First-principles data

[HSEsol] ZnTe, point defect Va_Zn, energetically preferred configuration in each charge state (remark: not checked against measurements): relaxation volume for q = -1, EF at the VBM = -19.7 Å^3, relaxation volume ΔV_rel of the -1 charge state, Fermi energy at the conduction band edge = -35.9 Å^3, gradient of formation energy against tensile biaxial strain, (001) plane, charge -1, p-type limit (EF at VBM) = 58 meV/%, lowest slope of formation energy vs. tensile strain among defect orientations, uniaxial stress along [110], charge -1, Fermi level at the valence band maximum = 9 meV/%, max ∂E_form/∂ε for [110] uniaxial stress, tension positive, maximum taken over orientations, charge state q = -1, εF = VBM = 47 meV/%
[DD-r2SCAN] monoclinic HfO2, Ba_Hf-Cu_i complex, energetically preferred configuration in each charge state (remark: not checked against measurements): relaxation volume for q = -1, EF at the VBM = 23.0 Å^3, relaxation volume ΔV_rel of the -1 charge state, Fermi energy at the conduction band edge = 21.7 Å^3, gradient of formation energy against tensile biaxial strain, (001) plane, charge -1, p-type limit (EF at VBM) = -534 meV/%, dE_f/dε (uniaxial stress ∥ [100], tensile ε > 0, q = -1, EF = E_VBM) = -195 meV/%
[DD-r2SCAN] c-In2O3, N_O-Zn_In complex, energetically preferred configuration in each charge state (remark: not checked against measurements): relaxation volume for q = +2, EF at the VBM = 4.6 Å^3, relaxation volume ΔV_rel of the +2 charge state, Fermi energy at the conduction band edge = 16.0 Å^3
[DFT-HSE06] alpha-quartz SiO2 [P3221], Al on Si's site next to S on O's site, in its lowest form at each charge (remark: not checked against measurements): relaxation volume for q = -1, EF at the VBM = 30.9 Å^3, relaxation volume ΔV_rel of the -1 charge state, Fermi energy at the conduction band edge = 14.0 Å^3, gradient of formation energy against tensile biaxial strain, (001) plane, charge -1, p-type limit (EF at VBM) = -123 meV/%, lowest slope of formation energy vs. tensile strain among defect orientations, uniaxial stress along [100], charge -1, Fermi level at the valence band maximum = -85 meV/%, max ∂E_form/∂ε for [100] uniaxial stress, tension positive, maximum taken over orientations, charge state q = -1, εF = VBM = -34 meV/%
[DD-r2SCAN] 4H-SiC [P63mc], B on Si's site next to Ga on Si's site, in its lowest form at each charge (remark: not checked against measurements): relaxation volume of the defect with charge 0 = -1.1 Å^3, biaxial strain coefficient of the formation energy, (001) plane, tensile strain positive, charge state q = 0 = 69 meV/%, minimum ∂E_form/∂ε over orientations, uniaxial tension along [100] with lateral relaxation, charge state 0 = -9 meV/%, strain derivative of the defect formation energy for uniaxial stress along [100] (tensile strain positive), charge state 0, maximum over defect orientations = 83 meV/%
[DFT-r2SCAN] hexagonal HfB2 [P6/mmm, #191], H at a vacancy trap on the Hf sublattice, H coordinated by 1 B (remark: rough, from a coarse k-mesh): V_rel = -2.6 Å^3
[HSEsol] AlN, Mg_Al-Y_Al complex, energetically preferred configuration in each charge state (remark: not checked against measurements): relaxation volume of the defect with charge 0 = 15.8 Å^3, biaxial strain coefficient of the formation energy, (001) plane, tensile strain positive, charge state q = 0 = -429 meV/%, minimum ∂E_form/∂ε over orientations, uniaxial tension along [100] with lateral relaxation, charge state 0 = -155 meV/%, strain derivative of the defect formation energy for uniaxial stress along [100] (tensile strain positive), charge state 0, maximum over defect orientations = -143 meV/%
[DD-r2SCAN] GaN, Si_Ga-Va_Ga complex, energetically preferred configuration in each charge state (remark: the spin is unsure; not checked against measurements): relaxation volume of the defect with charge 0 = -2.5 Å^3, biaxial strain coefficient of the formation energy, (001) plane, tensile strain positive, charge state q = 0 = 38 meV/%, minimum ∂E_form/∂ε over orientations, uniaxial tension along [100] with lateral relaxation, charge state 0 = -18 meV/%, strain derivative of the defect formation energy for uniaxial stress along [100] (tensile strain positive), charge state 0, maximum over defect orientations = 33 meV/%
[DD-r2SCAN] monoclinic ZrO2 [P21/c, #14], Al_Zr-Ta_Zr complex, energetically preferred configuration in each charge state (remark: not checked against measurements): relaxation volume for q = -1, EF at the VBM = -5.3 Å^3, relaxation volume ΔV_rel of the -1 charge state, Fermi energy at the conduction band edge = -5.6 Å^3
[DFT-HSE06] cubic CaF2 [Fm-3m, #225], Y_Ca-Va_Ca complex, energetically preferred configuration in each charge state (remark: not checked against measurements): relaxation volume for q = -1, EF at the VBM = 11.0 Å^3, relaxation volume ΔV_rel of the -1 charge state, Fermi energy at the conduction band edge = -1.2 Å^3, minimum dE_f/dε over defect orientations for biaxial tensile strain in the (001) plane, q = -1, EF at the VBM = -90 meV/%, (dE_f/dε_∥)_max over orientations, (001) biaxial strain, tension positive, q = -1, EF = E_VBM = -82 meV/%, lowest slope of formation energy vs. tensile strain among defect orientations, uniaxial stress along [110], charge -1, Fermi level at the valence band maximum = -28 meV/%, max ∂E_form/∂ε for [110] uniaxial stress, tension positive, maximum taken over orientations, charge state q = -1, εF = VBM = -19 meV/%
[DFT-HSE06] C-type Sc2O3, N_O-Va_O complex, energetically preferred configuration in each charge state (remark: not checked against measurements): relaxation volume of the defect with charge 0 = 2.7 Å^3
[DFT-PBEsol] cubic BN [F-43m, #216], point defect Hf_i, in the lowest-energy configuration along its migration path (remark: not checked against measurements): relaxation volume for q = +2, EF at the VBM = 26.5 Å^3, relaxation volume ΔV_rel of the +2 charge state, Fermi energy at the conduction band edge = 27.3 Å^3
[DD-r2SCAN] alpha-Al2O3, La_Al-Va_O complex, energetically preferred configuration in each charge state (remark: not checked against measurements): relaxation volume for q = +2, EF at the VBM = 15.3 Å^3, relaxation volume ΔV_rel of the +2 charge state, Fermi energy at the conduction band edge = 31.4 Å^3, gradient of formation energy against tensile biaxial strain, (001) plane, charge +2, p-type limit (EF at VBM) = -125 meV/%, lowest slope of formation energy vs. tensile strain among defect orientations, uniaxial stress along [100], charge +2, Fermi level at the valence band maximum = -67 meV/%, max ∂E_form/∂ε for [100] uniaxial stress, tension positive, maximum taken over orientations, charge state q = +2, εF = VBM = -11 meV/%
[DD-r2SCAN] ordered Hf0.5Zr0.5O2 [Pc, #7], Sc_Hf-H_i complex, atomically ordered alloy, global-minimum geometry for each charge state q (remark: not checked against measurements): relaxation volume for q = -2, EF at the VBM = 4.4 Å^3, relaxation volume ΔV_rel of the -2 charge state, Fermi energy at the conduction band edge = 0.0 Å^3, gradient of formation energy against tensile biaxial strain, (001) plane, charge -2, p-type limit (EF at VBM) = -18 meV/%, dE_f/dε (uniaxial stress ∥ [100], tensile ε > 0, q = -2, EF = E_VBM) = 65 meV/%
[DFT-HSE06] diamond-cubic Ge [Fd-3m], Al on Ge's site next to N on Ge's site, in its lowest form at each charge: relaxation volume for q = -2, EF at the VBM = -18.6 Å^3, relaxation volume ΔV_rel of the -2 charge state, Fermi energy at the conduction band edge = -35.0 Å^3, minimum dE_f/dε over defect orientations for biaxial tensile strain in the (001) plane, q = -2, EF at the VBM = 88 meV/%, (dE_f/dε_∥)_max over orientations, (001) biaxial strain, tension positive, q = -2, EF = E_VBM = 152 meV/%, lowest slope of formation energy vs. tensile strain among defect orientations, uniaxial stress along [110], charge -2, Fermi level at the valence band maximum = -28 meV/%, max ∂E_form/∂ε for [110] uniaxial stress, tension positive, maximum taken over orientations, charge state q = -2, εF = VBM = 123 meV/%
[DD-r2SCAN] CuAu-I ordered In0.5Ga0.5As [P-4m2, #115], point defect Fe_Ga, atomically ordered alloy, global-minimum geometry for each charge state q (remark: not checked against measurements): relaxation volume for q = -1, EF at the VBM = -0.6 Å^3, relaxation volume ΔV_rel of the -1 charge state, Fermi energy at the conduction band edge = -16.6 Å^3, gradient of formation energy against tensile biaxial strain, (001) plane, charge -1, p-type limit (EF at VBM) = 14 meV/%, dE_f/dε under uniaxial stress ∥ [100] (tetragonal setting, tensile ε > 0, charge state -1, EF = E_VBM) = 7 meV/%
[DFT-HSE06] rhombohedral LaAlO3 [R-3c], Hf on Al's site next to Sr on La's site, in its lowest form at each charge (remark: rough, as the host's stress is far from linear; not checked against measurements): relaxation volume for q = +1, EF at the VBM = 16.6 Å^3, relaxation volume ΔV_rel of the +1 charge state, Fermi energy at the conduction band edge = 15.1 Å^3
[DFT-r2SCAN] orthorhombic ZrSi [Cmcm, #63], N_i-Va_Zr complex: defect relaxation volume (192-site supercell) = -1.2 Å^3, distance from the point-defect atom to the closest silicon atom = 1.92 Å, N defect to vacant-site-center distance = 1.79 Å, Bader net charge of the nitrogen atom forming the defect = -2.02 e
[DFT-r2SCAN] W [Im-3m], Au on W's site next to a vacancy of W, in the lowest form on its migration path (remark: the same calculation in PBEsol missed its lab check): V_rel = -5.0 Å^3
[DD-r2SCAN] MgO, Li_Mg-N_O complex, energetically preferred configuration in each charge state (remark: not checked against measurements): relaxation volume of the defect with charge 0 = 2.9 Å^3
[DFT-HSE06] zircon-type HfSiO4, B_Si-P_Si complex, energetically preferred configuration in each charge state (remark: not checked against measurements): relaxation volume of the defect with charge 0 = -8.6 Å^3, biaxial strain coefficient of the formation energy, (001) plane, tensile strain positive, charge state q = 0 = 81 meV/%, minimum ∂E_form/∂ε over orientations, uniaxial tension along [100] with lateral relaxation, charge state 0 = 37 meV/%, strain derivative of the defect formation energy for uniaxial stress along [100] (tensile strain positive), charge state 0, maximum over defect orientations = 41 meV/%
[DFT-HSE06] rutile SnO2 [P42/mnm, #136], Ta_Sn-Va_Sn complex, energetically preferred configuration in each charge state (remark: not checked against measurements): relaxation volume for q = -3, EF at the VBM = 8.0 Å^3, relaxation volume ΔV_rel of the -3 charge state, Fermi energy at the conduction band edge = -18.4 Å^3, gradient of formation energy against tensile biaxial strain, (001) plane, charge -3, p-type limit (EF at VBM) = -184 meV/%, dE_f/dε (uniaxial stress ∥ [100], tensile ε > 0, q = -3, EF = E_VBM) = -38 meV/%
[DFT-HSE06] β-Ga2O3 [C2/m], Mg on Ga's site next to S on O's site, in its lowest form at each charge (remark: not checked against measurements): relaxation volume for q = +3, EF at the VBM = 17.6 Å^3, relaxation volume ΔV_rel of the +3 charge state, Fermi energy at the conduction band edge = 39.9 Å^3, gradient of formation energy against tensile biaxial strain, (001) plane, charge +3, p-type limit (EF at VBM) = -116 meV/%, dE_f/dε (uniaxial stress ∥ [100], tensile ε > 0, q = +3, EF = E_VBM) = 22 meV/%
[DFT-r2SCAN] cubic Cu2O [Pn-3m, #224], Na_Cu-Va_Cu complex, energetically preferred configuration in each charge state (remark: not checked against measurements): relaxation volume for q = -1, EF at the VBM = -8.5 Å^3, relaxation volume ΔV_rel of the -1 charge state, Fermi energy at the conduction band edge = -11.5 Å^3, minimum dE_f/dε over defect orientations for biaxial tensile strain in the (001) plane, q = -1, EF at the VBM = -2 meV/%, (dE_f/dε_∥)_max over orientations, (001) biaxial strain, tension positive, q = -1, EF = E_VBM = 56 meV/%, lowest slope of formation energy vs. tensile strain among defect orientations, uniaxial stress along [110], charge -1, Fermi level at the valence band maximum = -11 meV/%, max ∂E_form/∂ε for [110] uniaxial stress, tension positive, maximum taken over orientations, charge state q = -1, εF = VBM = 34 meV/%